- HfSSe, ultrathin sheet, using the PtSSe cell parameters: HSE06 E_vac − E_VBM 6.08 eV
- PtS2, ultrathin sheet: HSE06 E_vac − E_VBM 6.98 eV
- InGa5Te5Se, ultrathin sheet, +2.25% equibiaxial in-plane strain: r²SCAN (remark: doubtful) E_vac − E_VBM 5.63 eV
- In6Se5S, sheet: r²SCAN E_vac − E_VBM 6.25 eV
- As2SeS2, sheet: MS2 E_vac − E_VBM 5.98 eV
- WAsBr, ultrathin sheet, +2% equibiaxial in-plane strain: BLYP (remark: doubtful) E_vac − E_VBM 5.37 eV
- MgBr2, ultrathin sheet: TPSS E_vac − E_VBM 7.38 eV
- BiSb3S6, ultrathin sheet, +1.6% equibiaxial in-plane strain: LDA E_vac − E_VBM 6.02 eV
- GaS, sheet, -1.5% uniaxial strain in its plane, at right angles to a shortest lattice vector: PBE+SOC E_vac − E_VBM 6.29 eV
- GeBi2Te4, ultrathin sheet: PW91 E_vac − E_VBM 5.31 eV
- ordered GaSe0.75S0.25, ultrathin sheet, -0.5% equibiaxial in-plane strain: SCAN E_vac − E_VBM 6.23 eV
- ordered WS1.5Se0.5, ultrathin sheet: PW91 (remark: doubtful) E_vac − E_VBM 5.44 eV